Computed values

Compound	Space group	Case	Method	Mean outward relaxation of the nearest neighbours around the defect [Å]	Largest displacement of a host atom [Å]
HfMn$_{4}$In	F$\bar{4}$3m	point defect Va$_{In}$[0], 24-atom host supercell	PBEsol	-0.036	0.112
Al$_{4}$N$_{3}$P	Cmc2$_{1}$	point defect Va$_{N}$[0] (site 1 of 2), 48-atom host supercell	HSE06	0.031	0.253
HfPtSe$_{2}$Te$_{2}$	P$\bar{3}$m1	point defect Se$_{Te}$[0], 24-atom host supercell	r²SCAN+rVV10	-0.044	0.044
AuSn$_{4}$Sb$_{3}$	Pmn2$_{1}$	point defect Sn$_{Au}$[0], 32-atom host supercell	PBEsol	0.242	1.909
La$_{5}$InAl$_{4}$	P4/mmm	point defect Va$_{La}$[0] (site 3 of 3), 40-atom host supercell	r2SCAN	-0.318	0.647
La$_{2}$ScPt$_{4}$Ga$_{3}$	P$\bar{4}$m2	point defect Va$_{Pt}$[0] (site 2 of 3), 30-atom host supercell	r2SCAN	-0.219	0.228
Ta$_{3}$MoSi$_{2}$C$_{6}$	P3m1	point defect Va$_{Ta}$[0] (site 1 of 3), 48-atom host supercell	r2SCAN	0.036	0.075
Hf2Al2Si2C5	R3m	neutral Si-on-Al antisite (3-fold site), 44-atom cell	r2SCAN	-0.086	0.103
Ti$_{3}$CuGa$_{3}$	C2/m	point defect Va$_{Ga}$[0] (next to 4 Ga and 7 Ti), 42-atom host supercell	r2SCAN	-0.041	0.208
AgSn2Sb3	Cc	neutral Ag-on-Sn antisite (site 2 of 2), 36-atom cell	PBEsol	-0.159	0.223
LaPt$_{6}$Ge$_{3}$Si	P$\bar{6}$m2	point defect Va$_{Ge}$[0], 33-atom host supercell	r2SCAN	0.014	0.228
CoNi$_{2}$	Immm	point defect Va$_{Ni}$[0], 27-atom host supercell	r2SCAN	-0.019	0.034
RuNiAl$_{12}$	Amm2	point defect Va$_{Al}$[0] (next to 10 Al and 1 Ni), 42-atom host supercell	r2SCAN	-0.112	0.347
Na$_{2}$CdBr$_{4}$	Cmmm	point defect Va$_{Br}$[0] (4-fold site), 28-atom host supercell	r2SCAN	0.025	0.243
Ti$_{2}$CrN$_{3}$	P$\bar{3}$m1	point defect Va$_{Cr}$[0], 48-atom host supercell	r2SCAN	0.094	0.104
Sc$_{2}$Ga$_{2}$GeO$_{8}$	C2/m	point defect Ge$_{Ga}$[0], 26-atom host supercell	r2SCAN	0.053	0.115
Y4MnGe8	Pmm2	neutral Mn-on-Y antisite (site 4 of 4), 26-atom cell	PBEsol	-0.012	0.043
TbC3O6H3	R3m	neutral hydrogen vacancy defect (VH), 26-atom simulation cell	PBEsol	0.055	0.100
Au3Ag2	P4/m	neutral Au vacancy (next to 4 Ag and 8 Au), 30-atom cell	r2SCAN	-0.045	0.062
Hf$_{3}$NbMn$_{8}$	R3m	point defect Va$_{Mn}$[0] (site 1 of 4), 36-atom host supercell	PBEsol	-0.057	0.072
Ti$_{3}$CN$_{2}$	P4/nmm	point defect Va$_{C}$[0], 48-atom host supercell	r2SCAN	0.085	0.134
Fr$_{2}$MoCl$_{6}$	Fm$\bar{3}$m	point defect Va$_{Mo}$[0], 36-atom host supercell	r2SCAN	0.706	0.706
CeNiZn	P$\bar{6}$2m	point defect Ni$_{Ce}$[0], 27-atom host supercell	r2SCAN	-0.195	0.784
NaSrAs	F$\bar{4}$3m	point defect Va$_{Na}$[0], 24-atom host supercell	r2SCAN	0.079	0.082